We ran PET-OMat-S (machine-learned potential) on the Pd-Zn-Al compound Pd<sub>2</sub>Zn<sub>3</sub>Al<sub>2</sub> (C2/m) (remark: without LO-TO splitting) and found that its highest Γ-point phonon frequency is 341 1/cm. We ran SevenNet-l3i5 (machine-learned potential) on Mg<sub>2</sub>CuAs<sub>2</sub>O<sub>8</sub> (P-1) (remark: without LO-TO splitting) and found that its highest Γ-point phonon frequency is 846 1/cm. We ran PET-MAD-S 1.6 (machine-learned potential) on AgSnCl<sub>3</sub> (silver tin chloride) (R-3) (remark: without LO-TO splitting) and found that its highest Γ-point phonon frequency is 240 1/cm. We ran DFT (PBEsol) on LaZrTe<sub>3</sub> (lanthanum zirconium telluride) (C2/m) (remark: without LO-TO splitting) and found that its highest Γ-point phonon frequency is 208 1/cm. When SrFeO<sub>6</sub>I (P312) is calculated with PET-OMat-S (machine-learned potential) (remark: not the ground state; without LO-TO splitting), the highest Γ-point phonon frequency is 663 1/cm. When TiNbGe2Si2 (C2) is calculated with MACE-MPA-0 (machine-learned potential) (remark: without LO-TO splitting), the highest Γ-point phonon frequency is 352 1/cm. We ran PET-OMAD-S (machine-learned potential) on CaAgGa4 (C2/m) (remark: without LO-TO splitting) and found that its highest Γ-point phonon frequency is 225 1/cm. When CuV2F12 (P-1) is calculated with rVV10 (remark: without LO-TO splitting), the highest Γ-point phonon frequency is 746 1/cm. We ran PET-OMat-S (machine-learned potential) on ZrTiSb<sub>2</sub> (zirconium titanium antimonide) (P2<sub>1</sub>) (remark: without LO-TO splitting) and found that its highest Γ-point phonon frequency is 224 1/cm. When the W-Ir-Al compound WIr<sub>2</sub>Al<sub>8</sub> (Immm) is calculated with MACE-MPA-0 (machine-learned potential) (remark: without LO-TO splitting), the highest Γ-point phonon frequency is 378 1/cm. We ran MACE-MPA-0 (machine-learned potential) on the Mg-W-Rh compound Mg<sub>3</sub>WRh<sub>4</sub> (I4/mmm) (remark: without LO-TO splitting) and found that its highest Γ-point phonon frequency is 322 1/cm. We ran DFT (PBEsol) on NbNiSi<sub>2</sub> (niobium nickel silicide) (P4/nmm) (remark: without LO-TO splitting) and found that its highest Γ-point phonon frequency is 394 1/cm. When Ag4Zn3 (I4/mmm) is calculated with r2SCAN meta-GGA (remark: doubtful: it relaxed to a cell whose proportions differ from the given one's by over 8%; without LO-TO splitting), the highest Γ-point phonon frequency is 170 1/cm. When HfPdNiAl (P-6m2) is calculated with PET-OMat-S (machine-learned potential) (remark: without LO-TO splitting), the highest Γ-point phonon frequency is 329 1/cm. We ran MACE-MPA-0 (machine-learned potential) on Ti2WNi (P4/mmm) (remark: without LO-TO splitting) and found that its highest Γ-point phonon frequency is 275 1/cm. When Au2AgAl (P4/mmm) is calculated with DFT (PBEsol) (remark: without LO-TO splitting), the highest Γ-point phonon frequency is 254 1/cm. When HfZrTi<sub>2</sub>S<sub>8</sub> (hafnium zirconium titanium sulfide) (C2/m) is calculated with rVV10 (remark: without LO-TO splitting), the highest Γ-point phonon frequency is 339 1/cm. When the Ca-Au-Ga-Al compound CaAu<sub>2</sub>GaAl (P4/nmm) is calculated with DFT (PBEsol) (remark: without LO-TO splitting), the highest Γ-point phonon frequency is 287 1/cm. When the Nb-Mo compound Nb<sub>4</sub>Mo (I4/m) is calculated with DFT (PBEsol) (remark: without LO-TO splitting), the highest Γ-point phonon frequency is 226 1/cm. When K3LaBr6 (R-3) is calculated with PET-OMat-S (machine-learned potential) (remark: without LO-TO splitting), the highest Γ-point phonon frequency is 152 1/cm. When the Hf-Ga compound Hf<sub>5</sub>Ga (Cmmm) is calculated with PET-MAD-S 1.6 (machine-learned potential) (remark: without LO-TO splitting), the highest Γ-point phonon frequency is 151 1/cm. When the Ti-Mo-Bi compound Ti<sub>4</sub>MoBi (C2/m) is calculated with PET-MAD-S 1.6 (machine-learned potential) (remark: without LO-TO splitting), the highest Γ-point phonon frequency is 287 1/cm. When the Fe-Co-Ni compound Fe<sub>5</sub>CoNi<sub>4</sub> (P4/m) is calculated with DFT (PBEsol) (remark: without LO-TO splitting), the highest Γ-point phonon frequency is 307 1/cm. When Nb5Cr4Fe (P4/mmm) is calculated with DFT (PBEsol) (remark: without LO-TO splitting), the highest Γ-point phonon frequency is 288 1/cm. When ZrV2B2 (I4/mmm) is calculated with PET-OMat-S (machine-learned potential) (remark: without LO-TO splitting), the highest Γ-point phonon frequency is 665 1/cm. When the Ba-La compound Ba<sub>8</sub>La (I4/mmm) is calculated with MACE-MPA-0 (machine-learned potential) (remark: without LO-TO splitting), the highest Γ-point phonon frequency is 75 1/cm. We ran PET-MAD-S 1.6+D3(BJ) (machine-learned potential) on Mo<sub>3</sub>S<sub>3</sub>SeTe<sub>2</sub> (Cm) (remark: without LO-TO splitting) and found that its highest Γ-point phonon frequency is 401 1/cm. We ran SevenNet-l3i5+D3(BJ) (machine-learned potential) on SnAu<sub>2</sub>F<sub>8</sub> (tin gold fluoride) (P-1) (remark: without LO-TO splitting) and found that its highest Γ-point phonon frequency is 593 1/cm. When the Nb-Rh-Zn compound Nb<sub>2</sub>Rh<sub>3</sub>Zn (P4/mmm) is calculated with SevenNet-l3i5 (machine-learned potential) (remark: without LO-TO splitting), the highest Γ-point phonon frequency is 225 1/cm. When the Pd-Au-Cu compound Pd<sub>4</sub>Au<sub>2</sub>Cu<sub>5</sub> (C2/m) is calculated with EAM (force field) (remark: without LO-TO splitting), the highest Γ-point phonon frequency is 205 1/cm. We ran DFT (PBEsol) on Cu<sub>2</sub>GeS<sub>2</sub>Te (Imm2) (remark: without LO-TO splitting) and found that its highest Γ-point phonon frequency is 362 1/cm. We ran DFT (PBEsol) on the Ba-Mg-Pt-Au compound BaMg<sub>2</sub>PtAu (I4mm) (remark: without LO-TO splitting) and found that its highest Γ-point phonon frequency is 273 1/cm.